DFT results

Crystal; Space group; Method; Result
monoclinic K5PuO5; C2/c, no. 15; r2SCAN+U; "average volume of potassium atoms by Bader partitioning 20.5 Å³; average volume of plutonium atoms by Bader partitioning 19.6 Å³; average volume of oxygen atoms by Bader partitioning 18.2 Å³"
tetragonal La2MgAg3Zn4; P-4m2, no. 115; DFT (r2SCAN); "average volume of lanthanum atoms by Bader partitioning 24.1 Å³; average volume of magnesium atoms by Bader partitioning 7.8 Å³; average volume of silver atoms by Bader partitioning 24.9 Å³; average volume of zinc atoms by Bader partitioning 20.7 Å³"